Calculated properties

| crystal | space group | system | theory | remark | result |
|---|---|---|---|---|---|
| reaction H2O* + O* → 2 OH* on Al/Co-terminated CoAl(110) precovered with 6.6 AlCl per nm² | - | 0.91 nm² cell | harmonic transition-state theory on optB88-vdW//rev-vdW-DF2 | the same calculation in rev-vdW-DF2 missed its lab check on clean surfaces' barriers | log10 of the backward rate constant in s⁻¹ (300 °C, per site at unit coverages) 9.0 |
| Ni2Al3 | #164 | D513 structure, in shear on (10-11) along [-12-10], other stresses relaxed | r²SCAN | the indices depend on the axes' setting, which may be turned 180° about c from the usual one | true shear stress (at 21% shear strain) 16.5 GPa; true shear stress (at 24.5% shear strain) 17.6 GPa; true shear stress (at 28% shear strain) 17.8 GPa; true shear stress (at 29.8% shear strain) 17.5 GPa; true shear stress (at 31.5% shear strain) 16.3 GPa |